With r²SCAN, we obtain for a CaBe2Ge2-type SrPd$_2$Sb$_2$(201) slab a work function of 3.77 eV.